AgSi$_2$P$_3$ in #36, interstitial hydrogen atom (H$_\text{i}$) by the study of a defect (r²SCAN+rVV10, against HSE06's band edges) → ΔE$_f$ of the defect at midgap under optimal growth conditions for its formation 1.20 eV
(10-11) Ca$_2$Pd$_3$Ag$_{14}$ surface in #166 by r2SCAN → electron work function 3.89 eV
(10-1) RbKCuP surface in #11 by r²SCAN+rVV10 → semilocal EA 0.14 eV, semilocal ionization energy 1.39 eV
cristobalite-like GeSe$_2$ in #122 by G0W0 with spin-orbit coupling → calculated VBM–CBM gap 2.72 eV; vs measured: GeSe2 (amorphous): optical gap 2.2 eV (optical absorption)
Bi$_2$O$_3$ in #206 by HSE06 → formation enthalpy -0.98 eV/atom; vs measured: Bi2O3 (P21/c): formation enthalpy -573.9 kJ/mol
KNi$_{12}$Be$_8$CdAs$_4$ in #47 by r2SCAN → magnetic moment 0.00 μB/atom
In2TiO5 in Pnma by HSE06 → calculated VBM–CBM gap 2.94 eV
Ba$_3$SnIr$_2$O$_9$ in #194 by r2SCAN → shear modulus G 60 GPa, modulus of elasticity in tension 159 GPa